Computed values

With DFT (LDA), we obtain for Ge4 Hf4 S1 Se3 [I4mm, No. 107] an energy of mixing ΔE_mix (reference states: HfGeSe and HfGeS, both in space group P4/nmm) of 9.535 meV/atom.